{"compound": "theta-Al2O3", "system": "(N_O–V_O) defect complex, charge 0, spin 1/2, on the O site with 3 Al at a mean 1.83 Å and the O site with 4 Al at a mean 1.93 Å, about Cs symmetry, nucleus: O with 3 Al at 1.76 to 1.88 Å, 3.19 Å from the atom with the most spin, mean of 2 alike", "method": "r2SCAN on HSE06 geometries", "remark": "this charge is never the stable one; in a test radical the isotropic part was over 25% off the all-electron value", "a_iso(¹⁷O) [MHz]": -13.9, "anisotropic ¹⁷O hyperfine coupling constant b (A∥ = a + 2b) [MHz]": -2.84}
{"compound": "cubic Y2O3", "space_group": "Ia-3", "system": "Al on Y's site next to N on O's site, charge 0, spin 1/2, on the Y site with 6 O at a mean 2.28 Å, about C1 symmetry, nucleus: O with 4 Y at 2.22 to 2.31 Å, 4.69 Å from the atom with the most spin", "method": "PBEsol on HSE06 geometries", "a_iso(¹⁷O) [MHz]": -4.29, "anisotropic ¹⁷O hyperfine coupling constant b (A∥ = a + 2b) [MHz]": -2.12, "Voronoi spin population of the atom [electrons]": 0.013}